Calculations on PdNiGe (P4/nmm) (+0.5% [001] uniaxial strain) with DFT-r2SCAN yield a cell parameter a of 3.603 Å, a lattice parameter c of 6.245 Å, a density ρ of 9.738 g cm⁻³, an average distance from each atom to its closest neighbor of 2.396 Å, a minimum first-shell distance around Ni of 2.360 Å and a distance from Ni to its farthest first-shell neighbor of 2.548 Å. Experiment gives unstrained PdNiGe (PbFCl type, P4/nmm) a = 3.595, c = 6.272 Å (X-ray diffraction) and a density of 9.74 g/cm³ (X-ray density, X-ray diffraction).
With DFT-r2SCAN, we obtain for Na2MgSnTe4 (P2/m) an average DOS within approximately ±0.2 eV of the Fermi level of 0.288 states/eV per atom.
Calculations on VMo3N4 (P-6m2) (under +2.4% shear between [0001] and [1-100]) with HISS yield a calculated energy gap of 0.00 eV.
With DFT-HSE06, we obtain for AgHg2InSe4 (I-42m) a calculated energy gap of 0.40 eV.
Calculations on In4PAs3 (P-4m2) with DFT-r2SCAN yield a formation energy from the elements of -0.38 eV atom⁻¹.
With rVV10, we obtain for Ga2AlTe3 (C2/m) (-2.4% [010] uniaxial strain) a lowest optical phonon frequency at Γ (imaginary shown as negative) of 39.23 1/cm.
Calculations on LiAgGa2S4 (I-42m) (+2.4% biaxial strain parallel to (001)) with DFT-HSE06 yield a calculated energy gap of 2.39 eV.
With DFT-r2SCAN, we obtain for TlInS (P3m1) an average volume per atom of 28.4 Å3/atom.
With DFT-r2SCAN, we obtain for Zr2CuB2 (Cmmm) an average DOS within approximately ±0.2 eV of the Fermi level of 0.451 states/eV per atom, a direction-averaged Drude plasma frequency of 4.271 eV and a (ρλ)_avg over directions of 13.19 10⁻¹⁶ Ω m².
With HSE06+D3(BJ), we obtain for ZrMo3S5Te3 (P3m1) an average volume per atom of 19.5 Å3/atom.
With DFT-r2SCAN, we obtain for RbNaCdSe2 (I-4m2) a cell parameter a of 4.504 Å, a lattice parameter c of 14.48 Å, a density ρ of 4.282 g cm⁻³ and an average distance from each atom to its closest neighbor of 2.962 Å.
With DFT-PBEsol, we obtain for Cs2KOI (P4/mmm) (remark: without LO-TO splitting) a highest Γ-point phonon frequency of 197 1/cm.
With MS0, we obtain for Y2AgO2 (I4/mmm) an average DOS within approximately ±0.2 eV of the Fermi level of 0.177 states/eV per atom.
Calculations on TaTiCrRu (P4mm) with MACE-MPA-0 (machine-learned potential) yield an average volume per atom of 14.8 Å3/atom.
With PET-MAD-S 1.6 (machine-learned potential), we obtain for ordered Ga1.5Al1.5P2Bi (Pmm2) (remark: without LO-TO splitting) a highest Γ-point phonon frequency of 430 1/cm.
With DFT-PBEsol, we obtain for ordered GaP0.25As0.25Sb0.5 (Pmm2) (+1.5% [010] uniaxial strain) (remark: without LO-TO splitting) a highest Γ-point phonon frequency of 316 1/cm.